Computed values

Q: What does HSE06 on r2SCAN geometries give for InSb (F-43m) at a substitutional Si doping level of 9.0×10²⁰ cm⁻³ (In-site dopant fraction x = 6.25%) (neutral dopant repeated periodically, cell clamped at the dopant-free r2SCAN+rVV10 lattice, SO coupling ignored) (remark: this method missed its lab check; the Fermi level is uncertain; the sampled k-points may miss some valleys)?
A: The Fermi energy measured from the top of the valence band is 1.252 eV and the shift of the absorption edge to higher energy is 1.035 eV.

Task: estimate the LAK on r2SCAN geometries result for Zn2SnO4 (P4122) with H/(H+O) = 1.56% (7.7×10²⁰ cm⁻³) (periodic array of neutral dopants, site beside 3 Zn and 1 Sn, at the undoped r2SCAN lattice, site symmetry 1, no SOC) (remark: the same calculation in HSE06 missed its lab check; the Fermi level is uncertain).
Answer: Fermi energy measured from the top of the valence band 3.194 eV and shift of the absorption edge to higher energy 0.924 eV

Task: estimate the LAK on r2SCAN geometries result for MgZnO2 (Pmc21) with Mo on 3.12% of the Zn sites (6.6×10²⁰ cm⁻³) (ordered alloy, periodic array of neutral dopants, at the undoped r2SCAN lattice, site symmetry 1, no spin-orbit coupling) (remark: the same calculation in HSE06 missed its lab check; another form is close in energy, and other methods may prefer it).
Answer: Fermi energy measured from the top of the valence band 3.574 eV, shift of the absorption edge to higher energy 0.724 eV, electron optical mass 0.465 m_e and Drude plasma frequency 1.40 eV

Q: What does LAK on r2SCAN geometries give for GaAlAs2 (P-4m2) with Se on 1.56% of the As sites (3.4×10²⁰ cm⁻³) (ordered alloy, periodic array of neutral dopants, at the undoped r2SCAN lattice, no spin-orbit coupling) (remark: the same calculation in HSE06 missed its lab check; the sampled k-points may miss some valleys)?
A: The Fermi energy measured from the top of the valence band is 2.105 eV, the shift of the absorption edge to higher energy is 0.163 eV, the electron optical mass is 0.313 m_e and the Drude plasma frequency is 1.23 eV.

Q: What does HSE06 on r2SCAN geometries give for R3m InGaZnO4 with 11.1% of the Zn atoms replaced by Y (1.4×10²¹ cm⁻³) (crystal with separate Ga and Zn layers, neutral dopants in a periodic supercell, undoped r2SCAN lattice parameters, without SOC) (remark: this method missed its lab check)?
A: The Fermi energy measured from the top of the valence band is 4.376 eV, the shift of the absorption edge to higher energy is 1.394 eV, the electron optical mass is 0.446 m_e and the Drude plasma frequency is 2.05 eV.

Task: estimate the r2SCAN meta-GGA result for c-BN:Si (F-43m) with Si_B on 6.25% of B sites, 5.3×10²¹ cm⁻³ (periodic dopants in the neutral charge state, lattice vectors of the r2SCAN-relaxed undoped host, spin-orbit effects omitted) (remark: the same calculation in HSE06 missed its lab check; the Fermi level is uncertain).
Answer: Fermi energy measured from the top of the valence band 5.860 eV